Compound & Symmetry & System & Method & Valence band maximum below the vacuum level [eV] \\
\hline
tetragonal scheelite bismuth orthovanadate(101) surface & - & 9.3 Å film & PBEsol+U & 6.10 \\
LaBiO4 & C2/c & (001) surface, 8.3 Å film & DFT (LDA) & 6.02 \\
LaTaN$_{2}$O(010) surface & P2$_{1}$/m & 3.9 Å film & TM & 4.17 \\
WMoSSe$_{3}$ & P2/m & 2D slab, 2 layers & optB86b-vdW & 5.58 \\